DFT results

| Formula | Space group | System | Functional | DOS near EF (about ±0.2 eV) [states/eV per atom] |
|---|---|---|---|---|
| Ta2W | P-3m1 | (10-11) surface, 9.2 Å film | optB88-vdW | 1.046 |